DFT results

crystal & space group & theory & result \\
\hline
Sc₈Ge₃PSe₄ & R3̄m & r2SCAN meta-GGA & interband ε2 (0.5 eV) 2.3; interband ε2 (0.75 eV) 6.6; interband ε2 (1 eV) 8.3; interband ε2 (1.25 eV) 13; interband ε2 (1.5 eV) 15; interband ε2 (2 eV) 14 \\
Li₅Hg₃ & Cmmm & r2SCAN meta-GGA & interband ε2 (0.5 eV) 88; interband ε2 (0.75 eV) 57; interband ε2 (1 eV) 36; interband ε2 (1.25 eV) 26; interband ε2 (1.5 eV) 17; interband ε2 (2 eV) 9.5 \\
Ta₅Nb₄Pd₂ & C2/m & r2SCAN meta-GGA & interband ε2 (0.5 eV) 129; interband ε2 (0.75 eV) 90; interband ε2 (1 eV) 63; interband ε2 (1.25 eV) 47; interband ε2 (1.5 eV) 36; interband ε2 (2 eV) 26 \\
YNi2In2 & P4/nmm & r2SCAN meta-GGA & interband ε2 (3 eV) 8.9; interband ε2 (5 eV) 7.7 \\
Hf₄RhAl & I422 & r2SCAN meta-GGA & interband ε2 (3 eV) 14; interband ε2 (5 eV) 7.5 \\
BaW₂P₂ & I4/mmm & r2SCAN meta-GGA & interband ε2 (3 eV) 20; interband ε2 (5 eV) 7.9 \\
Cs₂BiTe₃ & Cmcm & r2SCAN+rVV10 & interband ε2 (0.5 eV) 0.00; interband ε2 (0.75 eV) 0.00; interband ε2 (1 eV) 0.13; interband ε2 (1.25 eV) 4.7; interband ε2 (1.5 eV) 5.7; interband ε2 (2 eV) 3.0 \\
Zr₂MnSi₂ & P4/mbm & r2SCAN meta-GGA & interband ε2 (3 eV) 14; interband ε2 (5 eV) 11 \\
EuGe2-type calcium disilicide & P3̄m1 & r2SCAN meta-GGA & interband ε2 (3 eV) 13; interband ε2 (5 eV) 8.4 \\
Yb4Mg4Fe3H22 & P-43m & r2SCAN meta-GGA & interband ε2 (0.5 eV) 10; interband ε2 (0.75 eV) 6.5; interband ε2 (1 eV) 3.6; interband ε2 (1.25 eV) 1.8; interband ε2 (1.5 eV) 1.1; interband ε2 (2 eV) 1.9 \\
Y₃Au₄Ge₄ & Immm & r2SCAN meta-GGA & interband ε2 (3 eV) 19; interband ε2 (5 eV) 7.4 \\
Sr₂CoPtN & P4/mmm & r2SCAN meta-GGA & interband ε2 (0.5 eV) 17; interband ε2 (0.75 eV) 20; interband ε2 (1 eV) 23; interband ε2 (1.25 eV) 15; interband ε2 (1.5 eV) 13; interband ε2 (2 eV) 18 \\